DFT results

## manganese impurity at the CSL Σ9 (221)[1-10] symmetric tilt boundary in fcc rhodium, substituting for Rh 0.6 Å from the boundary plane, one solute atom per 0.87 nm²
r2SCAN results
remark: this method missed its lab check
ΔE_seg (bulk Rh substitutional reference, negative = exothermic segregation): 0.08 eV